Simulation summary

tetragonal Ca4SnBi (P4mm)
functional: PET-MAD-S 1.6 (machine-learned potential)
B_0: 30 GPa

orthorhombic AlB2N3 (Fmm2)
functional: r2SCAN+rVV10
E_form: -1.2 eV/atom

Ge2CO2, atomically thin sheet, in-plane ε_xx = ε_yy = +1.5%
functional: PBE+D3
energy difference ΔE with respect to the unstrained lattice: 4.890 meV per atom
average in-plane stress (tensile positive): 2.527 N/m

trigonal Hf3Zr5N8 (P3m1)
functional: MACE-MPA-0 (machine-learned potential)
remark: without LO-TO splitting
highest optical phonon frequency at Γ: 603 cm⁻¹

SnMnO3 (R-3), on the lattice of CoMnO3
functional: DFT-PBEsol
total magnetic moment per atom: 0.4 Bohr magnetons per atom

cubic CaAl2 (Fd-3m), at the lattice parameters of BaAl2
functional: DFT-PBEsol
remark: without LO-TO splitting
highest optical phonon frequency at Γ: 257 cm⁻¹

tungsten(IV) sulfide (WS2), atomically thin sheet
functional: hybrid DFT (HSE06)
E_vac − E_VBM: 6.1 eV

monoclinic HfTiSi2 (P21/m), [100] axis strained uniaxially by -1.6%
functional: DFT-PBE
calculated band gap: 0.0 eV

GeS2 (Ibam)
functional: HSE06+D3(BJ)
calculated band gap: 3.1 eV
measured: GeS2 (amorphous, glass): optical gap 3.2 eV (approximate)

Sr3Zr2SnO9 (P4/mmm), at 4 GPa
functional: DFT (r2SCAN)
volume: 14 Å³ per atom

tetragonal Li2PdI6 (I4/mmm), under an applied pressure of 1.5 GPa
functional: DFT (LDA)
volume: 30 Å³ per atom

cubic Mg4VN4 (P-43m), ε_biax = +2.4% in the (110) plane
functional: optB88-vdW
density of states within about 0.2 eV of the Fermi energy: 0.327 states/eV per atom
spin polarization near the Fermi level: 99.98 %
max. atomic spin moment m_s: 1.026 Bohr magnetons